Computed values

When a sheet of GeSc2SeTe3 (+0.5% biaxial strain in its plane) is calculated with rev-vdW-DF2 (remark: doubtful), the ionization potential is 4.88 eV.

When a free-standing 2D crystal of molybdenum diselenide is calculated with PBE, the ionization potential is 5.32 eV.

We ran revPBE on a sheet of CoBr2 (+0.8% uniaxial strain along a shortest lattice vector) and found that its ionization potential is 5.69 eV.

We ran HSE06 on a sheet of GeSb2Te4 (+2% biaxial strain in its plane) (remark: doubtful) and found that its ionization potential is 4.95 eV.

When a sheet of InTe is calculated with HSE06, the ionization potential is 5.82 eV.

When a free-standing 2D crystal of ordered Hf<sub>0.5</sub>Ti<sub>0.5</sub>S<sub>2</sub> is calculated with PBEsol, the ionization potential is 5.98 eV.

We ran PBEsol+D3 on a free-standing 2D crystal of BiSbTe<sub>3</sub> and found that its ionization potential is 5.07 eV.

When a free-standing 2D crystal of AsSbSTe<sub>2</sub> is calculated with PBE (remark: doubtful), the ionization potential is 6.18 eV.

We ran HSE06 on a sheet of SnSe2 and found that its ionization potential is 6.50 eV.

We ran r²SCAN on a free-standing 2D crystal of Hf<sub>2</sub>SnS<sub>3</sub>Se<sub>3</sub> (isotropic in-plane strain of -1.5%) and found that its ionization potential is 6.13 eV.

When a free-standing 2D crystal of ordered MoS<sub>1.5</sub>Se<sub>0.5</sub> (isotropic in-plane strain of +0.5%) is calculated with revPBE (remark: doubtful), the ionization potential is 5.37 eV.

When a free-standing 2D crystal of hafnium zirconium selenide (HfZr<sub>2</sub>Se<sub>6</sub>) is calculated with r²SCAN, the ionization potential is 5.99 eV.

When a sheet of Bi2Te3 is calculated with HSE06, the ionization potential is 5.75 eV.

When a free-standing 2D crystal of SnSiCS is calculated with rev-vdW-DF2 (remark: doubtful), the ionization potential is 4.78 eV.

We ran LDA on a free-standing 2D crystal of cadmium selenide (remark: doubtful) and found that its ionization potential is 5.42 eV.

We ran HSE06@PBE on a free-standing 2D crystal of germanium selenide (ε<sub>xx</sub> = +2.25%, other strain components zero, x ∥ shortest lattice vector) and found that its ionization potential is 4.66 eV.

When a free-standing 2D crystal of lead(II) oxide (ΔL/L<sub>0</sub> = +2.4% along the in-plane direction orthogonal to a shortest lattice vector, other dimensions clamped) is calculated with HSE03, the ionization potential is 5.31 eV.

We ran HSE06@PBE on a sheet of Bi2InSbS6 (remark: doubtful) and found that its ionization potential is 6.25 eV.

When a free-standing 2D crystal of lead(II) chloride is calculated with PBEsol, the ionization potential is 7.23 eV.

We ran HSE06@PBE on a free-standing 2D crystal of Sb<sub>2</sub>SSeI<sub>2</sub> (isotropic in-plane strain of -1.5%) and found that its ionization potential is 6.43 eV.

We ran PBE on a free-standing 2D crystal of PtPdSe<sub>2</sub>S<sub>2</sub> (ε<sub>xx</sub> = +1.5%, other strain components zero, x ∥ shortest lattice vector) (remark: doubtful) and found that its ionization potential is 5.71 eV.

We ran LDA on a free-standing 2D crystal of ordered In<sub>0.5</sub>Ga<sub>0.5</sub>S (remark: doubtful) and found that its ionization potential is 6.74 eV.

When a sheet of GeBi2Te4 (+1% biaxial strain in its plane) is calculated with r²SCAN, the ionization potential is 5.44 eV.

When a free-standing 2D crystal of copper manganese bromide (Cu<sub>2</sub>MnBr<sub>6</sub>) (keeping the Cu<sub>2</sub>ReBr<sub>6</sub> lattice) is calculated with PBEsol, the ionization potential is 5.79 eV.